Calculated properties

We ran HSE on the (010) surface of Na2Au2TeSe [Amm2] (9.3 Å film) and found that its electron affinity is 2.91 eV.